Computed values

Compound & Space group & Method & Result \\
\hline
ordered Ga$_{0.4}$Al$_{0.6}$N & C2/m & PET-OMat-S (machine-learned potential) & modulus of rigidity (Hill average) 167.5 GPa; E$_{Hill}$ 405.2 GPa; Poisson's ratio from the Hill-averaged bulk and shear moduli 0.209; longitudinal sound velocity v$_l$ (polycrystalline) 9.190 km s⁻¹; polycrystalline transverse sound velocity 5.573 km s⁻¹; Θ$_D$ (elastic) 883.4 K \\
ScZrCoSi2 & C2/m & PBEsol & electronic density of states near the Fermi level (within about 0.2 eV) 0.553 states/eV per atom; modulus of rigidity (Hill average) 98.48 GPa; E$_{Hill}$ 242.7 GPa; Poisson's ratio from the Hill-averaged bulk and shear moduli 0.232; longitudinal sound velocity v$_l$ (polycrystalline) 7.246 km s⁻¹; polycrystalline transverse sound velocity 4.280 km s⁻¹ \\